Q: What does ωB97X-D3(BJ) give for the gas-phase ligand exchange Rh(C2H4)2(acac) + Al(CH3)3 → Rh(C2H4)2(CH3) + Al(acac)(CH3)2 (acac: acetylacetonate)?
A: The length of the reacting Rh–O bond in the first reactant is 2.05 Å, the Mayer bond order (MBO) of the reactive Rh–O bond in the first reactant is 0.72, the net charge on the Rh atom in reactant 1 by Hirshfeld partitioning is 0.36 e, the length of the reacting Al–C bond in the second reactant is 1.96 Å, the MBO(Al–C) for the reacting bond in the second reactant is 1.05 and the Hirshfeld atomic charge q(Al) in the second reactant is 0.59 e.

Q: What does ωB97X-D3(BJ) give for the product complex of the gas-phase ligand exchange Rh(acac)3 + BH3 → RhH(acac)2 + BH2OC(CH3)(CHC(CH3)(O)) (singlet; acac: acetylacetonate)?
A: The scissile Rh–O bond distance is 4.35 Å, the MBO of the Rh–O bond that breaks in the reaction is 0.00, the scissile B–H bond distance is 4.15 Å, the MBO of the B–H bond that breaks in the reaction is 0.00, the d(Rh–H) for the bond formed by the reaction is 1.48 Å and the Rh–H Mayer BO (bond made in the reaction) is 0.97.

Task: estimate the ωB97X-D3(BJ) result for the reactant complex of the gas-phase protolysis Rh(acac)(cod) + HCOOH → Rh(HCOO)(cod) + Hacac (singlet; Hacac: acetylacetone (enol), acac: acetylacetonate, cod: 1,5-cyclooctadiene).
Answer: scissile Rh–O bond distance 2.05 Å, MBO of the Rh–O bond that breaks in the reaction 0.58, scissile H–O bond distance 1.00 Å, MBO of the H–O bond that breaks in the reaction 0.90, d(Rh–O) for the bond formed by the reaction 4.06 Å and Rh–O Mayer BO (bond made in the reaction) 0.00

Q: What does ωB97X-D3(BJ) give for the gas-phase silylation Rh(acac)(cod) + SiH4 → Rh(SiH3)(cod) + Hacac (Hacac: acetylacetone (enol), acac: acetylacetonate, cod: 1,5-cyclooctadiene)?
A: The length of the reacting Rh–O bond in the first reactant is 2.05 Å, the Mayer bond order (MBO) of the reactive Rh–O bond in the first reactant is 0.70, the net charge on the Rh atom in reactant 1 by Hirshfeld partitioning is 0.34 e, the length of the reacting H–Si bond in the second reactant is 1.48 Å and the MBO(H–Si) for the reacting bond in the second reactant is 0.96.

Task: estimate the ωB97X-D3(BJ) result for gaseous Rh(O)H2 (name: dihydridooxorhodium).
Answer: Rh–O interatomic distance 1.684 Å, Rh–H distance (center to ligand) 1.537 Å, H–Rh–H angle 91 degrees and hydrogen–rhodium–oxygen angle 109 degrees

Q: What does ωB97X-D3(BJ) give for the product complex of the gas-phase protolysis Rh(C2H4)2(acac) + CH3OH → Rh(C2H4)2(CH3O) + Hacac (singlet; Hacac: acetylacetone (enol), acac: acetylacetonate)?
A: The scissile Rh–O bond distance is 2.18 Å, the MBO of the Rh–O bond that breaks in the reaction is 0.17, the scissile H–O bond distance is 3.89 Å, the MBO of the H–O bond that breaks in the reaction is 0.00, the d(Rh–O) for the bond formed by the reaction is 1.97 Å and the Rh–O Mayer BO (bond made in the reaction) is 0.56.

Q: What does ωB97X-D3(BJ) give for gaseous RhOBr2 (name: dibromooxorhodium)?
A: The Rh–O interatomic distance is 1.623 Å, the Rh–Br distance (center to ligand) is 2.314 Å, the Br–Rh–Br angle is 113 degrees and the bromine–rhodium–oxygen angle is 124 degrees.

Task: estimate the ωB97X-D3(BJ) result for gaseous Rh(O)H (name: hydridooxorhodium).
Answer: Rh–O interatomic distance 1.671 Å, Rh–H interatomic distance 1.566 Å and hydrogen–rhodium–oxygen angle 104 degrees